{"compound": "HgAu2Se2", "space_group": "C2/m", "method": "r2SCAN+rVV10 shifted to the HSE06 gap", "static index of refraction (electronic only)": 3.01, "high-frequency dielectric constant": 9.06, "refractive index at 589 nm": 3.62, "long-wavelength Δn": 0.350, "birefringence (λ = 589 nm)": 0.985, "direct absorption onset at α = 1 μm⁻¹ [eV]": 2.07}
{"compound": "CuInF6", "space_group": "C2/m", "method": "r2SCAN+rVV10", "C46 [GPa]": 6.4}
{"compound": "InMoO4", "space_group": "P2_1/c", "method": "HSE06", "computed direct gap Eg^dir [eV]": 1.73}
{"compound": "Nb2Pt9Ga", "space_group": "P4/mmm", "method": "r2SCAN", "heat of formation [eV atom⁻¹]": -0.6}
{"compound": "Cs2ThBr8", "space_group": "C2/m", "method": "HSE06", "computed direct gap Eg^dir [eV]": 3.30, "computed Eg (with SOC) [eV]": 3.22, "computed smallest same-k valence-to-conduction gap with SOC [eV]": 3.27}
{"compound": "La3YS4", "space_group": "Cmmm", "method": "r2SCAN", "occupation n_5d per La atom": 2.1, "occupation n_4f per La atom": 0.2, "centre of gravity of the occupied La 4f states with respect to the Fermi energy [eV]": -2.43, "occupation n_4d per Y atom": 2.0, "occupation n_3p per S atom": 4.5, "centre of gravity of the occupied S 3p states with respect to the Fermi energy [eV]": -4.85}
{"compound": "YNbRu2", "space_group": "P4/mmm", "method": "r2SCAN", "ε1 at 633 nm": 12, "ε″(633 nm)": 28}
{"compound": "Sc3HfCo8", "space_group": "R3m", "method": "r2SCAN", "density of states at the Fermi level with spin-orbit coupling [per eV per atom]": 0.96, "SOC-corrected cohesive energy [eV atom⁻¹]": 4.86}
{"compound": "Sc2ZrIn3", "space_group": "P4/mmm", "method": "r2SCAN", "interband imaginary permittivity ε″ at 3 eV": 15, "interband imaginary permittivity ε″ at 5 eV": 11}
{"compound": "FrPtAtO6", "space_group": "P312", "method": "r2SCAN", "average atomic basin volume of francium from Bader analysis [Å^3]": 41.9, "average atomic basin volume of platinum from Bader analysis [Å^3]": 12.2, "average atomic basin volume of astatine from Bader analysis [Å^3]": 12.8, "average atomic basin volume of oxygen from Bader analysis [Å^3]": 15.8}
{"compound": "RhSbO4", "space_group": "P21/c", "method": "r2SCAN", "C44 [GPa]": 144, "C55 [GPa]": 116, "C66 [GPa]": 188, "C15 [GPa]": 54.7, "C25 [GPa]": -35.0, "C35 [GPa]": 64.8}
{"compound": "La2AuGa3", "space_group": "Pmm2", "method": "r2SCAN", "La 5d partial density of states at the Fermi level per eV per La atom": 0.97, "La 4f partial density of states at the Fermi level per eV per La atom": 0.085, "Au 5d partial density of states at the Fermi level per eV per Au atom": 0.11, "Ga 4s partial density of states at the Fermi level per eV per Ga atom": 0.016, "Ga 4p partial density of states at the Fermi level per eV per Ga atom": 0.47}